First-principles data

HSE06 hybrid DFT predicts that the (110) surface of Au5In (P2/m) (11.4 Å film) has a computed band gap of 0.00 eV.

HSE06 hybrid DFT gives the potassium copper chloride KCuCl₂ (R3̄m) a computed band gap of 4.85 eV.

DFT-LDA gives the (100) surface of LaCoBN (P4/nmm) (5.5 Å film) a computed band gap of 0.00 eV.

DFT-LDA predicts that a (101) slab of Zr₂Ir intermetallic (I4/mcm) (slab thickness = 10.6 Å) has a computed band gap of 0.00 eV. Experimentally, bulk Zr2Ir (I4/mcm) has a band gap of 0 eV (a metal, no gap).

PBEsol+SOC predicts that a (100) slab of MnNi₃ intermetallic (I4/mmm) (slab thickness = 3.5 Å) (remark: not the ground state) has a computed band gap of 0.00 eV. When bulk MnNi3 (ordered fcc, Pm-3m) is measured, the band gap is 0 eV (metallic, no gap).

HSEsol gives a (110) slab of strontium lanthanum selenide SrLa₄Se₅ (I4/mmm) (slab thickness = 6.0 Å) a computed band gap of 0.00 eV.

HSE06 hybrid DFT predicts that a (11-20) film of PdAgSn2 (about 10 Å thick, with Bi for the outermost Sn) has a computed band gap of 0.00 eV.

HSE06 hybrid DFT predicts that CaIrAl3Ga3 (P4mm) has a computed band gap of 0.00 eV.

HISS predicts that the (100) surface of BeAg2SnS4 (I-42m) (10.5 Å film) has a computed band gap of 1.93 eV.

SCAN gives the K₂HOBr (100) surface (P2₁/m) (slab thickness = 19.0 Å) a computed band gap of 3.97 eV.

evGW0@r²SCAN predicts that Ga₅AlP₄Sb₂ (Cm) has a computed band gap of 0.89 eV.

HSE06 hybrid DFT predicts that Mn₂FeCo intermetallic (I4/mmm) has a computed band gap of 0.00 eV.